According to GGA-PBEsol, Ni3PtAg5 [Imm2] has a DOS within ~0.4 eV of E$_{F}$ of 0.999 states/eV per atom, a spin polarization near the Fermi level of -32.52 %, a maximum site-projected spin moment of 0.397 μ_B and an energy relative to the composition-weighted average of Ni$_{4}$Ag$_{5}$ and Pt$_{4}$Ag$_{5}$ in their I4/mmm forms of -20.80 meV per atom.